NaMgAsO4 in I-4; TASK (remark: doubtful); harmonic mean of the directional hole effective masses: 7.217 m_e
Ag2CuAsS4 in I-4; TASK; calculated band gap E_g: 0.98 eV
Bi2Sb2SeSTe4 in P2/m; HSE06+D3(BJ); ΔE_f: -0.27 eV/atom
Si2CN4 in Aea2, +1.5% shear strain between [001] and [100]; Hartree-Fock; calculated minimum direct band gap: 13.00 eV
Be2Cd3Se5 in R3m, on the lattice of Be2Zn3Se5; HSE06; softest optical mode frequency at q = 0 (negative if unstable): -29.96 cm⁻¹
SrCa2Si in P4/mmm; PBEsol (remark: without LO-TO splitting); maximum zone-center phonon frequency (no LO-TO splitting): 214 cm⁻¹
NaLuTe2 in R-3m; AM05; softest optical mode frequency at q = 0 (negative if unstable): 98.40 cm⁻¹
K3ScNb2O8 in P-3m1; r2SCAN; CBM effective mass: 1.05 m_e
In2Ga2Al3As7 in R3m; PBEsol; C33: 130.9 GPa; C44: 31.41 GPa; isotropic Poisson ratio (VRH): 0.270; Vickers hardness predicted by an empirical model: 5.382 GPa; longitudinal sound speed in the polycrystalline material: 4.872 km/s; v_t (polycrystal): 2.735 km/s
Sc2TeS in P63/mmc; r2SCAN (remark: doubtful); phonon-limited in-plane resistivity ρ_ab at 300 K: 30.63 micro-ohm cm; 300 K lattice-scattering resistivity along c: 71.81 micro-ohm cm; EPC constant λ: 0.113; average distance an electron travels between collisions at 300 K: 12.93 nm
GeO2 in I41/amd; PBEsol on HSE06 bands + spin-orbit coupling; electron mobility averaged over all directions at 300 K: 405.5 cm²/(V s); electron mobility in the ab plane at 300 K: 397.2 cm²/(V s); electron mobility parallel to c at 300 K: 421.9 cm²/(V s)
KRbAl2Se4 in Pm; evGW0@r2SCAN; calculated band gap E_g: 4.58 eV